Computed values

Q: What does r²SCAN+rVV10 give for an unsupported 8-cation-layer ZrO₂ (110) slab cleaved from the tetragonal P42/nmc phase (indexing cell 3.6 Å × 3.6 Å × 5.2 Å, H₂O uptake of 2 per 26 Å² per side) (remark: not checked against measurements; sensitive to the arrangement of H; the k-mesh can miss a band edge)?
A: The electron affinity from the bulk CBM, averaged over both surfaces is 1.50 eV.

Q: What does HSE06 on r²SCAN+rVV10 geometries give for a free-standing (100) slab of monoclinic (P21/c) HfO₂ with 6 cation layers (2 O replaced by NH on each surface per 27 Å² cell) (remark: not checked against measurements; sensitive to the arrangement of H; the k-mesh can miss a band edge)?
A: The electron affinity from the bulk CBM, averaged over both surfaces is 1.17 eV.

Q: What does one-shot HSE06 on r²SCAN+rVV10 orbitals and geometries give for a free-standing Hf₀.₅Zr₀.₅O₂ slab (parent phase: polar orthorhombic Pca21, orientation: (101), cation layers: 7) (spontaneous polarization along c, Hf/Zr/Hf/Zr plane sequence, bare slab) (remark: not checked against measurements; the k-mesh can miss a band edge)?
A: The electron affinity from the bulk CBM at the positive polar surface is 0.69 eV and the electron affinity (EA) based on the bulk conduction band edge, on the face with negative polarisation charge is 2.61 eV.

Task: estimate the r²SCAN+rVV10 result for an unsupported (110) slab of rutile TiO₂ (space group P42/mnm) containing 4 cation layers (double-sided adsorption, 2 NH₃ per side per (2×1) cell of 38 Å²) (remark: not checked against measurements; sensitive to the arrangement of H; the k-mesh can miss a band edge).
Answer: electron affinity from the bulk CBM, averaged over both surfaces 2.32 eV